First-principles data

ReB2-type RuB2 (10-10) was studied in PET-MAD, on structures that it relaxed and DFT didn't (remark: on (10−10), next to Ru), where its barrier to splitting adsorbed H2 by a learned potential, which relaxed the structures equals 0.01 eV, its transition-state energy for splitting H2 by a learned potential, which relaxed the structures equals -0.60 eV and its energy of H2's fragments side by side by a learned potential, which relaxed the structures equals -0.72 eV.
Within PET-MAD, on structures that it relaxed and DFT didn't, the (11-20) surface of MgW6O12 (R-3) (remark: on (11−20), next to O and W) is found to have a barrier to splitting adsorbed H2 by a learned potential, which relaxed the structures of 0.20 eV, a transition-state energy for splitting H2 by a learned potential, which relaxed the structures of -0.36 eV and an energy of H2's fragments side by side by a learned potential, which relaxed the structures of -0.55 eV.